With r²SCAN+rVV10, we obtain for the reaction Si(nPr)(OMe)3 → Si(nPr)(OMe)2* + OMe* (opening one of the surface's Si-Si bonds; Si(nPr)(OMe)3 = trimethoxy(propyl)silane) on H-terminated Si(100)-(2×1), one H per surface dimer atom (surface cell area 1.18 nm²) (remark: not checked against measurements) a reaction energy from the separated reactants to the adsorbed products of 0.07 eV. With RPBE//rev-vdW-DF2, we obtain for the N–O bond cleavage NO* → N* + O* on the N/Ti-terminated (100) face of TiN (remark: not checked against measurements) a ΔE_rxn (species adsorbed separately) of -1.21 eV. With rev-vdW-DF2, we obtain for C2H6(ads) → 2 CH3(ads) on NiSi2(111) with Si termination (remark: not checked against measurements) a ΔE_rxn (species adsorbed separately) of -1.00 eV. With optB88-vdW//rev-vdW-DF2, we obtain for the reaction BNB* → BN* + B* on Ru(0001) (remark: not checked against measurements) a ΔE_rxn (species adsorbed separately) of 0.65 eV. With r²SCAN+rVV10//rev-vdW-DF2, we obtain for the AlH3Br* → AlH2Br* + H* step on the Al-terminated γ-TiAl(110) slab (remark: this method puts whole depositions too far uphill; a bond is so stretched that an adsorbate may be little more than its pieces; the slab's lower magnetic state isn't used) a ΔE_rxn (species adsorbed separately) of -0.32 eV. Calculations on the reaction Al(iPr-amd)(C2H5)2* → Al(C2H5)2* + iPr-amd* on Al-terminated θ-CuAl2(001) (iPr-amd: N,N'-diisopropylacetamidinate) with rev-vdW-DF2 (remark: this method puts whole depositions too far uphill) yield a ΔE_rxn (species adsorbed separately) of -0.27 eV. Calculations on the reaction BN(C(CH3)(NCH3))(CH3)* → Me-amd* + B* on Rh(111) (Me-amd: N,N'-dimethylacetamidinate) with optB88-vdW//rev-vdW-DF2 (remark: not checked against measurements) yield a ΔE_rxn (species adsorbed separately) of 1.01 eV. Calculations on the reaction Si-O + H2 → Si-H + H-O of one molecule with one Si-O bond in Si2N2O (amorphous) (for one 1.64 Å Si–O bond selected for low transition-state energy, attacked Si coordinated by 1 O and 3 N, leaving O by 2 Si, Si–O–Si angle 115°) with r²SCAN+rVV10 (remark: this method missed its lab check on reaction energies; a learned potential made the glass; the attacked bond doesn't fully break) yield a reaction energy ΔE referenced to the isolated molecule and the bare glass, negative if favorable of 1.07 eV. Calculations on the surface reaction MoO(NH)Cl(ads) → MoO(HCl)N(ads) on Mo/N-terminated β-Mo2N(001) with r²SCAN+rVV10//rev-vdW-DF2 (remark: this method puts whole depositions too far uphill) yield a ΔE_rxn (species adsorbed separately) of 2.17 eV. Calculations on the reaction benzaldehyde → C7H5O* + H* (by C-H scission) on W (110), bare (surface cell area 1.13 nm²) with rev-vdW-DF2//r²SCAN+rVV10 (remark: not checked against measurements) yield a reaction energy to the adsorbed products relative to the separated reactants (annealed surface) of -4.61 eV. Calculations on the reaction [C4H10O3P]* + Mo(cht)(CO)3 → [C4H10O3P]Mo(cht)(CO)2* + CO (Mo(cht)(CO)3 = tricarbonyl(cycloheptatriene)molybdenum) at a full inhibitor layer of butylphosphonic acid (bound by BuPO3H2 + OH* → PC4H10O3* + H2O; 3.4 per nm²), less one molecule per cell, on amorphous SiO2 with 4.1 OH per nm² (1.45 nm² cell) with r²SCAN+rVV10 (remark: not checked against measurements; one patch of a glass that a learned potential made; the slab has a lower form) yield a reaction energy from the separated reactants to the adsorbed products of 0.41 eV. Calculations on the reaction PH2* → PH* + H* on Al/Ni-terminated NiAl(110) with rev-vdW-DF2 (remark: not checked against measurements) yield a ΔE_rxn (species adsorbed separately) of -0.56 eV.